CrRhTaO6 [P42nm] | r2SCAN+U | Cr local moment: 2.25 μB | Rh local moment: -0.35 μB
C30H26CuN4O4 [P-1] | r2SCAN+rVV10 shifted to the HSE06 gap | refractive index n (λ → ∞): 1.74 | ε_inf: 3.04 | refractive index at 589 nm: 1.78 | birefringence Δn at long wavelengths: 0.250 | birefringence value (Δn) at λ = 589 nm: 0.277 | Abbe number: 28
VMnRuAl [F-43m] | r2SCAN meta-GGA | net magnetization: 0.25 Bohr magnetons per atom
UCoSn [P-62m] | r2SCAN meta-GGA | D(E_F) with spin-orbit interaction: 0.54 per eV per atom
Ni2Rh3Pt4 [C2/m] | r2SCAN meta-GGA | elastic stiffness constant C11: 361 GPa | elastic stiffness constant C12: 198 GPa | elastic stiffness constant C13: 143 GPa | elastic stiffness constant C22: 338 GPa | elastic stiffness constant C23: 198 GPa | elastic stiffness constant C33: 385 GPa
IrIn6 [P4/mmm], iridium-193 Mössbauer spectra | r2SCAN meta-GGA | isomer shift at Ir nuclei with respect to a metallic Ir absorber: -0.21 mm/s
PuH2Cl8 [P-1] | r2SCAN+rVV10 | net magnetization: 0.18 Bohr magnetons per atom
NiMo6Te8 [P1] | r2SCAN meta-GGA | D(E_F) with spin-orbit interaction: 0.23 per eV per atom
B1 rubidium chloride | r2SCAN+rVV10 | energy spacing of the two uppermost valence bands: 0.00 eV
Sc4PdIn12 [Im-3m] | r2SCAN meta-GGA | atomic volume: 22.7 Å^3/atom
HoOs2Si2 [I4/mmm] | r2SCAN meta-GGA | hyperbolic spectral bandwidth Δ(ħω): 0.00 eV | mean imaginary part of the interband dielectric function from 800 to 2500 nm: 25
RbGdCuSe3 [Cmcm] | r2SCAN+rVV10 | shortest Cu–Se bond length: 2.41 angstrom | shortest Gd–Se bond length: 2.84 angstrom | shortest Rb–Se bond length: 3.44 angstrom